{"compound": "free-standing (111) slab of polar orthorhombic (Pca21) HfO2 with 2 cation layers", "system": "4 × (2 F in place of one O) on each side of the 45 Å² cell, polar c-axis, sides named by the as-cut polarization direction", "method": "one-shot HSE06 on r2SCAN+rVV10 orbitals and geometries", "remark": "not checked against measurements", "relative energy of the parent bulk polymorph, referenced to bulk monoclinic P21/c [meV per cation]": 71.9}
{"compound": "free-standing (001) slab of polar orthorhombic (Pca21) ZrO2 with 6 cation layers", "system": "polar axis along c, NH substituted for O, 2 per face per 27 Å² cell, face polarity as cut", "method": "PBEsol on r2SCAN+rVV10 geometries", "remark": "not checked against measurements", "relative energy of the parent bulk polymorph, referenced to bulk monoclinic P21/c [meV per cation]": 52.3}